Computed values

With r2SCAN+rVV10, we obtain for the reaction O-H* + Sn(OMe)4 → O-Sn(OMe)3* + MeOH (first ligand exchange) on hydroxylated α-phase Al2O3(0001) at 15.3 bridging OH per nm² (1.37 nm² cell) a post-reaction bond distance R(Sn-O) of the newly formed bond of 2.00 Å.